We ran DFT (PBEsol) on tetragonal intermetallic CoNi2Pd (space group #123) (+2% isotropic strain within the (001) plane) and found that its atomic orbital magnetic moment (most magnetic element) is 0.079 Bohr magnetons, its energy difference ΔE with respect to the unstrained lattice is 6.423 meV per atom and its mean in-plane stress σ_∥ (positive = tensile) is 4.241 GPa.

When cubic intermetallic TaCo (space group #221) (-2% isotropic strain within the (001) plane) is calculated with SOGGA (remark: not the ground state), the atomic orbital magnetic moment (most magnetic element) is 0.077 Bohr magnetons and the mean in-plane stress σ_∥ (positive = tensile) is 2.559 GPa.

When ZrRuMnAl (space group F-43m) (+1.6% uniaxial strain along [001]) is calculated with DFT (PBEsol), the atomic orbital magnetic moment (most magnetic element) is 0.073 Bohr magnetons, the energy difference ΔE with respect to the unstrained lattice is 1.849 meV per atom and the tension-positive uniaxial stress is 2.502 GPa.

We ran DFT (LDA) on MnTe (space group F-43m) (-0.75% biaxial strain in the (111) plane) and found that its atomic orbital magnetic moment (most magnetic element) is 0.052 Bohr magnetons, its energy difference ΔE with respect to the unstrained lattice is 0.596 meV per atom and its mean in-plane stress σ_∥ (positive = tensile) is -0.418 GPa.